Calculated properties

Crystal	System	Functional	Remark	Result
amorphous In2O3	O atom (bonded to 4 In; 3.45 Å from the defect) at an O vacancy holding one H (charge -1; as H on metal; the missing O was bonded to 3 In; nearest metals In at 1.4 Å, In at 1.9 Å, In at 2.3 Å, In at 3.1 Å and In at 3.8 Å)	HSE06 on r²SCAN geometries	such values missed their lab check; a learned potential made the glass; metals trap two of the electrons, and in HSE06 such forms are almost never as stable as charge +1	quadrupole coupling C_Q of ¹⁷O 3.88 MHz
amorphous Ga2O3	O atom (bonded to 3 Ga; 3.68 Å from the defect) at interstitial H (charge -1; as a hydroxyl; nearest metals Ga at 2.4 Å, Ga at 2.4 Å, Ga at 2.8 Å, Ga at 3.2 Å and Ga at 3.4 Å)	LAK on r²SCAN geometries	such values missed their lab check; a learned potential made the glass; metals trap two of the electrons, and in HSE06 such forms are almost never as stable as charge +1; includes a lasting rearrangement of the glass	quadrupole coupling C_Q of ¹⁷O -3.23 MHz
amorphous In-Ga-Zn oxide (In:Ga:Zn = 2:1:2)	O atom (bonded to 2 In, 1 Ga and 1 Zn; 3.47 Å from the defect) at an O vacancy holding one H (charge -1; as H on metal; the missing O was bonded to 2 In and 2 Zn; nearest metals In at 2.2 Å, In at 2.2 Å, Zn at 2.5 Å, Zn at 2.9 Å and Zn at 3.0 Å)	r2SCAN	such values missed their lab check; a learned potential made the glass; it may ionize in a larger cell; metals trap two of the electrons, and in HSE06 such forms are almost never as stable as charge +1; includes a lasting rearrangement of the glass	quadrupole coupling C_Q of ¹⁷O -1.08 MHz; field-gradient asymmetry η 0.66
amorphous oxide of In and Zn in the atomic ratio 1:5	O atom (bonded to 1 In and 3 Zn; 3.04 Å from the defect) at an O vacancy holding one H (charge -1; as H on metal; the missing O was bonded to 1 In and 3 Zn; nearest metals Zn at 1.8 Å, Zn at 2.2 Å, In at 2.3 Å, Zn at 2.5 Å and Zn at 3.1 Å)	r2SCAN	such values missed their lab check; a learned potential made the glass; it may ionize in a larger cell; metals trap two of the electrons, and in HSE06 such forms are almost never as stable as charge +1	quadrupole coupling C_Q of ¹⁷O -2.63 MHz; field-gradient asymmetry η 0.66
amorphous oxide of In and Ga in the atomic ratio 1:1	O atom (bonded to 2 In and 1 Ga at 1.93 to 2.21 Å), sample 4, generated by quenching, no defect introduced	HSE06 on r²SCAN geometries	such values missed their lab check; a learned potential made the glass	quadrupole coupling C_Q of ¹⁷O 6.39 MHz
non-crystalline In–Ga–Zn oxide with [In]:[Ga]:[Zn] = 1:1:2	O atom (bonded to 1 Ga and 3 Zn; 3.26 Å from the defect) at interstitial H (charge +1; as a hydroxyl; nearest metals Zn at 2.3 Å, Zn at 2.5 Å, Ga at 2.5 Å, In at 2.9 Å and Ga at 3.0 Å)	HSE06 on r²SCAN geometries	such values missed their lab check; a learned potential made the glass	quadrupole coupling C_Q of ¹⁷O 2.70 MHz
amorphous InGaZnO4 of low density (5.24 g/cm³)	O atom (bonded to 1 Ga and 3 Zn; 3.07 Å from the defect) at an O vacancy holding one H (charge +1; as H on metal; the missing O was bonded to 1 Ga and 2 Zn; nearest metals Ga at 1.6 Å, Zn at 2.0 Å, Zn at 2.1 Å, Zn at 3.4 Å and Ga at 3.6 Å)	LAK on r²SCAN geometries	such values missed their lab check; a learned potential made the glass	quadrupole coupling C_Q of ¹⁷O -1.56 MHz
amorphous In-Ga oxide (In:Ga = 3:1)	O atom (bonded to 3 In and 1 Ga; to 2 In and 1 Ga without the defect; 3.61 Å from the defect) at interstitial H (charge +1; as a hydroxyl; nearest metals In at 2.7 Å, In at 2.8 Å, In at 2.8 Å, In at 3.0 Å and In at 3.0 Å)	r2SCAN	such values missed their lab check; a learned potential made the glass; includes a lasting rearrangement of the glass	quadrupole coupling C_Q of ¹⁷O 3.78 MHz; field-gradient asymmetry η 0.55
non-crystalline In–Ga–Zn oxide with [In]:[Ga]:[Zn] = 3:2:1	O atom (bonded to 1 In, 1 Ga and 1 Zn; 2.65 Å from the defect) at an O vacancy holding two H (charge +2; as one H on metal and a hydroxyl; the missing O was bonded to 2 In and 1 Zn; nearest metals In at 1.9 Å, Zn at 2.3 Å, In at 2.6 Å, Ga at 2.9 Å and Ga at 3.3 Å)	r2SCAN	such values missed their lab check; a learned potential made the glass	quadrupole coupling C_Q of ¹⁷O 3.76 MHz; field-gradient asymmetry η 0.74
non-crystalline In–Ga–Zn oxide with [In]:[Ga]:[Zn] = 3:1:2	O atom (bonded to 2 In and 1 Ga; 2.60 Å from the defect) at an O vacancy (charge 0; the missing O was bonded to 2 In, 1 Ga and 1 Zn; nearest metals In at 1.5 Å, In at 1.7 Å, Ga at 2.3 Å, Zn at 2.9 Å and Ga at 3.4 Å)	HSE06 on r²SCAN geometries	such values missed their lab check; a learned potential made the glass; includes a lasting rearrangement of the glass	quadrupole coupling C_Q of ¹⁷O 5.27 MHz
non-crystalline In–Ga–Zn oxide with [In]:[Ga]:[Zn] = 1:4:1	O atom (bonded to 3 Ga at 1.81 to 1.94 Å), sample 1, generated by quenching, no defect introduced	r2SCAN	such values missed their lab check; a learned potential made the glass	quadrupole coupling C_Q of ¹⁷O 4.82 MHz; field-gradient asymmetry η 0.34
non-crystalline In–Ga–Zn oxide with [In]:[Ga]:[Zn] = 1:1:4	O atom (bonded to 1 Ga and 3 Zn; 3.53 Å from the defect) at an O vacancy (charge 0; the missing O was bonded to 4 Zn; nearest metals Zn at 1.7 Å, Zn at 1.8 Å, Zn at 2.0 Å, Zn at 2.1 Å and Zn at 2.8 Å)	LAK on r²SCAN geometries	such values missed their lab check; a learned potential made the glass	quadrupole coupling C_Q of ¹⁷O 1.78 MHz
amorphous oxide of Ga and Zn in the atomic ratio 1:5	O atom (bonded to 1 Ga and 2 Zn; 3.98 Å from the defect) at interstitial H (charge +1; as a hydroxyl; nearest metals Zn at 2.6 Å, Zn at 2.7 Å, Zn at 2.8 Å, Zn at 3.0 Å and Zn at 3.0 Å)	LAK on r²SCAN geometries	such values missed their lab check; a learned potential made the glass; includes a lasting rearrangement of the glass	quadrupole coupling C_Q of ¹⁷O 4.28 MHz
amorphous In-Ga-Zn oxide (In:Ga:Zn = 2:2:1)	O atom (bonded to 2 Ga and 1 Zn; 2.88 Å from the defect) at interstitial H (charge -1; as H on metal; nearest metals Zn at 1.6 Å, In at 2.0 Å, In at 3.3 Å, Ga at 3.4 Å and In at 3.6 Å)	LAK on r²SCAN geometries	such values missed their lab check; a learned potential made the glass; usually not the lowest form at this charge; includes a lasting rearrangement of the glass; the sign means little, as η is near 1	quadrupole coupling C_Q of ¹⁷O 4.66 MHz
non-crystalline In–Ga–Zn oxide with [In]:[Ga]:[Zn] = 4:2:3	O atom (bonded to 2 In and 2 Zn; 3.19 Å from the defect) at an O vacancy (charge +2; the missing O was bonded to 2 In and 1 Ga; nearest metals In at 2.3 Å, In at 2.3 Å, Ga at 2.4 Å, Zn at 2.6 Å and Zn at 3.4 Å)	HSE06 on r²SCAN geometries	such values missed their lab check; a learned potential made the glass	quadrupole coupling C_Q of ¹⁷O -2.21 MHz
non-crystalline In–Ga–Zn oxide with [In]:[Ga]:[Zn] = 1:3:6	O atom (bonded to 1 Ga and 3 Zn at 1.87 to 2.21 Å), sample 3, generated by quenching, no defect introduced	r²SCAN with semicore states	such values missed their lab check; a learned potential made the glass; the sign means little, as η is near 1	quadrupole coupling C_Q of ¹⁷O 3.28 MHz